Relaxed structures from a DFT study of one Cd atom on free-standing monolayer 1T-SnS2 with two S vacancies, one in each face and as close as they can be

They can include metastable forms and reference structures, such as a clean host or a free molecule. Learned potentials proposed many of the starting structures, and made any amorphous part.

A slab (CdS30Sn16), relaxed in r2SCAN+rVV10:
47
Lattice="14.6204 0 0 -7.3102 12.6617 0 0 0 17" pbc="T T F"
S 1.169 2.981 6.54
S 11.557 2.801 6.735
S -0.945 5.914 6.947
S 2.845 5.976 7.044
S 9.956 5.883 7.077
S -2.787 9.005 7.146
S -4.537 12.07 7.109
S 4.536 2.601 7.191
S 8.177 2.612 7.166
S 6.388 5.854 7.207
S 0.963 9.042 7.184
S -0.88 12.143 7.191
Sn -0.852 1.682 7.265
S 8.139 8.962 7.267
S 4.612 9.152 7.412
S 2.898 12.041 7.368
Sn 0.947 4.781 8.273
Sn 11.861 4.773 8.334
Sn -0.933 7.944 8.541
Sn 2.627 1.574 8.585
Sn 10.088 1.577 8.559
Sn 4.553 4.743 8.59
Sn 8.21 4.732 8.603
Sn 10.046 7.901 8.638
Sn -2.763 11.113 8.618
Sn 6.369 1.584 8.672
Sn 2.714 7.894 8.674
Sn -6.355 11.029 8.717
Sn 0.873 11.099 8.701
Sn 6.382 7.897 8.819
Sn 4.43 10.915 9.225
S -0.859 3.393 9.44
Cd 0.002 0.81 9.949
S 10.177 3.678 9.948
S 0.822 6.749 9.95
S 2.636 3.838 9.953
S -2.711 6.75 9.972
S 4.547 0.525 10.103
S 8.273 0.565 10.115
S 6.4 3.704 10.097
S 4.521 6.778 10.138
S 8.282 6.783 10.143
S -4.535 9.982 10.14
S -0.98 10.013 10.088
S 12.02 0.493 10.165
S 2.51 9.893 10.339
S 6.282 9.839 10.46

A slab (CdS30Sn16), relaxed in r2SCAN+rVV10:
47
Lattice="14.6204 0 0 -7.3102 12.6617 0 0 0 17" pbc="T T F"
S 1.039 2.737 6.653
S -4.421 12.194 6.653
S 11.655 2.645 6.84
S 4.711 2.721 6.785
S -0.964 5.79 6.849
S 8.118 8.772 6.84
S -2.779 8.933 6.849
S 10 5.774 6.916
S 2.743 5.861 6.917
S -0.864 12.108 6.917
S 8.243 2.597 6.987
S 6.371 5.841 6.987
S 0.905 8.964 6.993
S 4.528 9.101 7.177
S 2.836 12.034 7.177
Sn 13.64 1.489 8.006
Sn 2.851 1.647 7.986
Sn 8.109 11.069 8.007
Sn 0.878 4.706 8.261
Sn 11.84 4.709 8.33
Sn -0.971 7.881 8.348
Sn 9.997 7.9 8.329
Sn -2.796 11.069 8.262
Sn 6.4 1.575 8.383
Sn 8.2 4.735 8.425
Sn 4.563 4.757 8.384
Sn 10.038 1.546 8.522
Sn 2.678 7.856 8.487
Sn 6.357 7.921 8.522
Sn 0.832 11.053 8.488
Sn 4.347 10.951 8.984
S 4.432 0.548 9.7
S -0.912 3.551 9.656
S 2.69 3.565 9.7
S -4.691 10.098 9.657
S 0.816 6.741 9.831
S -2.789 6.831 9.792
S -1.064 9.999 9.831
S 8.129 0.52 9.933
S 6.362 3.673 9.868
S 10.047 3.704 9.89
S 4.515 6.782 9.934
S 8.23 6.85 9.89
S 11.786 0.498 10.073
S 2.475 9.87 10.132
S 6.323 9.959 10.074
Cd 0.796 0.464 10.347

A slab (CdS30Sn16), relaxed in r2SCAN+rVV10:
47
Lattice="14.6204 0 0 -7.3102 12.6617 0 0 0 17" pbc="T T F"
Cd 6.461 12.147 6.649
S 0.92 2.686 6.906
S 4.761 2.762 6.859
S -4.562 12.135 6.933
S -0.995 5.786 7.098
S 2.723 5.855 7.056
S -2.815 8.932 7.106
S 0.873 8.959 7.122
S -0.898 12.111 7.058
S 8.3 2.634 7.157
S 10.025 5.805 7.2
S 6.422 5.893 7.161
S 11.925 2.538 7.326
S 4.549 9.064 7.291
S 2.804 12.083 7.287
S 8.147 9.092 7.352
Sn 2.886 1.685 8.007
Sn 6.405 1.578 8.504
Sn 0.879 4.714 8.464
Sn 4.559 4.776 8.502
Sn -2.804 11.088 8.476
Sn 8.208 4.75 8.642
Sn -0.964 7.898 8.566
Sn 2.674 7.878 8.608
Sn 0.836 11.058 8.605
Sn 10.035 1.563 8.723
Sn 11.861 4.732 8.659
Sn 6.358 7.924 8.735
Sn 10.018 7.923 8.669
Sn -0.869 1.564 8.967
Sn 4.389 10.987 9.003
Sn -6.406 11.142 9.026
S 4.402 0.601 9.816
S 2.707 3.532 9.813
S 6.332 3.668 9.997
S 0.866 6.791 10.002
S -1.005 10.035 10.004
S 8.104 0.524 10.071
S 10.017 3.697 10.139
S -0.879 3.857 10.144
S 4.492 6.769 10.075
S 8.201 6.839 10.145
S -2.761 6.855 10.077
S 2.527 9.914 10.204
S -4.411 9.981 10.167
S 11.666 0.443 10.33
S 6.187 9.885 10.351

A slab (CdS30Sn16), relaxed in r2SCAN+rVV10:
47
Lattice="14.6204 0 0 -7.3102 12.6617 0 0 0 17" pbc="T T F"
Cd 6.445 12.22 6.655
S 0.921 2.656 6.931
S 4.782 2.763 6.851
S -4.513 12.137 6.894
S 2.739 5.845 7.049
S -0.867 12.114 7.047
S -0.972 5.776 7.099
S 6.441 5.891 7.147
S -2.784 8.926 7.087
S 0.896 8.96 7.111
S 8.325 2.636 7.154
S 10.051 5.798 7.192
S 4.565 9.068 7.273
S 8.172 9.079 7.312
S 2.823 12.092 7.281
S 11.963 2.528 7.353
Sn 2.913 1.677 8.001
Sn 6.426 1.581 8.495
Sn 0.9 4.709 8.471
Sn 4.58 4.779 8.495
Sn -2.776 11.085 8.453
Sn 8.227 4.755 8.634
Sn -0.941 7.897 8.556
Sn 2.696 7.878 8.593
Sn 10.039 7.926 8.646
Sn 0.859 11.059 8.599
Sn 10.051 1.566 8.731
Sn 11.881 4.735 8.664
Sn 6.38 7.931 8.71
Sn -6.375 11.149 8.948
Sn -0.854 1.565 9.034
Sn 4.41 10.992 8.986
S 4.42 0.597 9.804
S 2.733 3.533 9.809
S 6.352 3.671 9.989
S 0.89 6.796 9.995
S -0.985 10.036 9.993
S 8.116 0.525 10.068
S 10.032 3.705 10.14
S 4.518 6.778 10.061
S 8.22 6.85 10.127
S -2.745 6.865 10.068
S -4.398 9.993 10.132
S -0.861 3.876 10.165
S 2.551 9.914 10.191
S 11.661 0.434 10.345
S 6.227 9.907 10.312

A slab (CdS30Sn16), relaxed in r2SCAN+rVV10:
47
Lattice="14.6204 0 0 -7.3102 12.6617 0 0 0 17" pbc="T T F"
Cd 6.494 12.107 6.637
S 0.939 2.698 6.884
S 4.771 2.758 6.858
S -4.572 12.13 6.947
S -0.986 5.792 7.089
S 2.737 5.857 7.055
S -2.811 8.934 7.111
S 0.885 8.957 7.122
S -0.895 12.109 7.058
S 8.307 2.63 7.153
S 10.031 5.807 7.198
S 6.432 5.892 7.164
S 11.925 2.542 7.3
S 4.562 9.061 7.298
S 2.814 12.074 7.283
S 8.155 9.092 7.367
Sn 2.893 1.685 8.007
Sn 6.416 1.574 8.503
Sn 0.888 4.716 8.454
Sn 4.569 4.772 8.501
Sn -2.799 11.087 8.484
Sn 8.219 4.744 8.64
Sn 11.871 4.729 8.646
Sn -0.956 7.898 8.565
Sn 2.682 7.874 8.611
Sn 0.844 11.056 8.601
Sn 10.048 1.557 8.711
Sn 6.368 7.916 8.746
Sn 10.027 7.919 8.677
Sn -0.851 1.564 8.908
Sn 4.394 10.977 9.006
Sn -6.404 11.135 9.049
S 4.414 0.601 9.818
S 2.71 3.527 9.808
S 6.342 3.663 9.996
S 0.873 6.786 10
S -0.994 10.034 10.005
S 8.12 0.522 10.067
S 10.032 3.689 10.13
S -0.869 3.844 10.122
S -2.749 6.847 10.075
S 4.497 6.76 10.079
S 8.212 6.829 10.151
S 2.532 9.909 10.206
S -4.4 9.976 10.177
S 11.696 0.441 10.306
S 6.189 9.874 10.363
